Simulation summary

ordered PdGe₀.₅Si₀.₅ [No. 123] by GGA-PBEsol (remark: doubtful) → Young's modulus (Voigt–Reuss–Hill average) 31.17 GPa